{"compound": "BaPdO3", "space_group": "P63mc", "method": "SevenNet-0 (machine-learned potential)", "remark": "without LO-TO splitting", "highest zone-center phonon [cm⁻¹]": 613}
{"compound": "Sr2PdCuAs2", "space_group": "P-6m2", "method": "PBEsol", "remark": "without LO-TO splitting", "highest zone-center phonon [cm⁻¹]": 242}